DFT results

Crystal  Symmetry  System  Functional  Total magnetization of the cell [μ_B]  Largest single-site spin moment (m_max) [μ_B]
BaSi6N8  Imm2  C on the N site (site 3 of 3), sublattice concentration 1/16  AM05  0.999  0.329